Calculations on a surface Ir atom (bonded to 9 Ir, and to Cl of the adsorbate; 1.2 Å below the adsorbate-free surface's top heavy atom; one of 2 alike) beside intact adsorbed WCl5 on Ir(111)-(2×2) with 0.25 ML of O in fcc sites (at a coverage of 0.98/nm²) with PBEsol ΔSCF on r²SCAN+rVV10 geometries (remark: its lab check passed, but had no case like this; a bond of the surface opens) yield an Ir 4f7/2 core-level binding energy (CLBE, Fermi-level reference, aligned to one measured peak) of 60.48 eV and a XPS chemical shift of Ir 4f7/2 from the substrate component of -0.33 eV.